Calculations on cesium silver antimony chloride double perovskite(110) with r²SCAN+rVV10 yield a surface energy of 0.29 J/m².